Simulation summary

* copper molybdenum telluride (Cu₂MoTe₄) [No. 217]: r2SCAN shear modulus 8 GPa, Young's modulus of elasticity 21 GPa
* TiSi₈N₁₂ [No. 6]: r2SCAN shear modulus 107 GPa, Young's modulus of elasticity 279 GPa
* GaP₂O₂N₃ [No. 55]: r2SCAN shear modulus 129 GPa, Young's modulus of elasticity 324 GPa
* Ir₃CdSn₄ intermetallic [No. 31]: LDA shear modulus 47 GPa, Young's modulus of elasticity 127 GPa